Task: estimate the DFT-PBEsol result for Hg6 Se1 Te5 [No. 156] (shear strain of +2.4% between the [1-100] and [0001] directions).
Answer: strain energy Es 0.725 meV atom⁻¹ and shear stress τ 0.288 GPa

Task: estimate the WC result for GaAl3N4 [P-43m] (-1% biaxial strain in the (001) plane).
Answer: strain energy Es 1.947 meV atom⁻¹ and mean in-plane stress (negative in compression) -2.796 GPa

Q: What does DFT-PBEsol give for Ca3Pb [Pm-3m] (+2% biaxial strain in the (110) plane, other dimensions held)?
A: The strain energy Es is 5.364 meV atom⁻¹ and the mean in-plane stress (negative in compression) is 1.403 GPa.

Q: What does DFT-PBEsol give for C1 O8 Si2 Sn1 [No. 5] (under biaxial strain of -2.25% in the (001) plane, other dimensions fixed) (remark: doubtful: it includes the strain energy of another functional's geometry)?
A: The strain energy Es is -10.21 meV atom⁻¹.

Task: estimate the DFT-PBE result for α-trisilicon tetranitride (under biaxial strain of -2.4% in the (10-10) plane, other dimensions fixed) (remark: doubtful).
Answer: strain energy Es 21.85 meV atom⁻¹

Q: What does MACE-MPA-0 (machine-learned potential) give for Bi4 Gd1 La3 Pt4 [No. 215] (under uniaxial strain of -0.75% in the [001] direction)?
A: The strain energy Es is 0.486 meV atom⁻¹ and the uniaxial normal stress (compression negative) is -0.758 GPa.

Q: What does PET-MAD-S 1.6+D3(BJ) (machine-learned potential) give for I2 S1 Sb2 Se1 [No. 11] (under uniaxial strain of -0.8% in the [001] direction)?
A: The strain energy Es is 0.116 meV atom⁻¹ and the uniaxial normal stress (compression negative) is -0.155 GPa.

Q: What does DFT-PBEsol give for Co1 Fe1 Si4 [No. 166] ((0001) in-plane biaxial strain of +2.4%) (remark: doubtful)?
A: The strain energy Es is 12.05 meV atom⁻¹.

Task: estimate the DFT-PBEsol result for Cu4 S4 Ti1 [No. 121] ((001) in-plane biaxial strain of -3%).
Answer: strain energy Es 13.35 meV atom⁻¹ and mean in-plane stress (negative in compression) -4.255 GPa

Q: What does DFT (LDA) give for zinc-blende CdTe [F-43m] (-1.5% biaxial strain in the (001) plane)?
A: The strain energy Es is 2.144 meV atom⁻¹ and the mean in-plane stress (negative in compression) is -0.687 GPa.

Task: estimate the SevenNet-0 (machine-learned potential) result for ordered Sn0.25Si0.75O2 [No. 5] (under uniaxial strain of +3% in the [010] direction).
Answer: strain energy Es 1.315 meV atom⁻¹ and uniaxial normal stress (compression negative) 0.719 GPa

Task: estimate the PET-OMat-S+D3(BJ) (machine-learned potential) result for Mo1 Se4 Te4 W3 [No. 25] ((010) in-plane biaxial strain of +1.5%).
Answer: strain energy Es 5.233 meV atom⁻¹ and mean in-plane stress (negative in compression) 2.453 GPa

Q: What does DFT-PBEsol give for ordered SnS0.5Te0.5 [No. 6] (under biaxial strain of +1.5% in the (010) plane, other dimensions fixed)?
A: The strain energy Es is 2.451 meV atom⁻¹ and the mean in-plane stress (negative in compression) is 1.018 GPa.

Q: What does DFT (r2SCAN) give for ordered Sn0.75Si0.25 [No. 115] (+1.6% strain along [110], no Poisson relaxation)?
A: The strain energy Es is 1.905 meV atom⁻¹ and the uniaxial normal stress (compression negative) is 1.273 GPa.

Q: What does GFN1-xTB (tight binding) give for ordered In0.4Ga0.6N [No. 160] (shear strain of +3% between the [1-100] and [11-20] directions)?
A: The strain energy Es is 1.747 meV atom⁻¹ and the shear stress τ is 1.296 GPa.

Q: What does PET-OMAD-S (machine-learned potential) give for rhombohedral potassium metaniobate (-2.4% strain along [11-20], no Poisson relaxation)?
A: The strain energy Es is 5.466 meV atom⁻¹ and the uniaxial normal stress (compression negative) is -5.907 GPa.